r²SCAN predicts that RuB2 (Pmmn) (+2% uniaxial strain along [001], other dimensions held) has a density of states within about 0.2 eV of the Fermi level of 0.196 states/eV per atom, an energy relative to the unstrained cell of 7.742 meV/atom and a uniaxial stress, positive in tension of 13.34 GPa. AM05 predicts that cubic TiPdZn2 (Fm-3m) has a density of states within about 0.2 eV of the Fermi level of 0.492 states/eV per atom and a mean Fermi velocity of 3.164 10⁵ m/s. rev-vdW-DF2 gives tetragonal InGa2PBi2 (I-4m2) a density of states within about 0.2 eV of the Fermi level of 0.156 states/eV per atom. r²SCAN gives tetragonal HfNbC2 (P4/mmm) ((100)-plane biaxial strain: +0.8%) a density of states within about 0.2 eV of the Fermi level of 0.286 states/eV per atom, a mean Fermi velocity of 7.429 10⁵ m/s, an energy relative to the unstrained cell of 2.876 meV/atom and a mean in-plane stress, positive in tension of 4.926 GPa. GGA-PBEsol gives cubic bismuth antimonide (BiSb) (Pm-3m) (remark: doubtful) a density of states within about 0.2 eV of the Fermi level of 0.605 states/eV per atom. GGA-PBEsol predicts that orthorhombic HfTiN (Pmn21) (+2.4% biaxial strain in (010), no Poisson relaxation) has a density of states within about 0.2 eV of the Fermi level of 0.494 states/eV per atom, an energy relative to the unstrained cell of 20.34 meV/atom and a mean in-plane stress, positive in tension of 9.795 GPa. r²SCAN gives CaIn (Pm-3m) (+1% uniaxial strain along [111]) a density of states within about 0.2 eV of the Fermi level of 0.446 states/eV per atom, a mean Fermi velocity of 9.594 10⁵ m/s, an energy relative to the unstrained cell of 0.664 meV/atom and a uniaxial stress, positive in tension of 0.813 GPa. r²SCAN+rVV10 gives monoclinic NbTe2 (C2/m) (-0.8% biaxial strain in the (001) plane) a density of states within about 0.2 eV of the Fermi level of 0.375 states/eV per atom. GGA-PBE predicts that tetragonal NaLaVO4 (I4mm) ([001], [100] shear strain component = +1.8%) has a density of states within about 0.2 eV of the Fermi level of 0.505 states/eV per atom, a spin polarisation near the Fermi level of 86.89 %, a largest spin moment on one atom of 0.703 μB, an energy relative to the unstrained cell of 0.721 meV/atom and a shear stress of 1.026 GPa. GGA-PBE predicts that tetragonal SrSnBi2 (I4/mmm) (+1.6% uniaxial strain parallel to [110]) has a density of states within about 0.2 eV of the Fermi level of 0.606 states/eV per atom, an energy relative to the unstrained cell of 0.904 meV/atom and a uniaxial stress, positive in tension of 0.466 GPa. r²SCAN predicts that cubic antimony(III,V) oxide (SbO2) (Fm-3m) has a density of states within about 0.2 eV of the Fermi level of 0.464 states/eV per atom and a mean Fermi velocity of 3.896 10⁵ m/s. r²SCAN predicts that monoclinic TaMo2GeSi5 (Cm) has a density of states within about 0.2 eV of the Fermi level of 0.289 states/eV per atom.